First-principles data

| formula | space group | method | remark | result |
|---|---|---|---|---|
| SrGeO₃ (strontium metagermanate) | Pm3̄m | r2SCAN+D3 | - | a 3.791 Å |
| PbCuAsS3 | Pmn21 | revPBE+D3 | of the electrons alone, at long wavelengths | optical index n 3.26; optical birefringence 0.127 |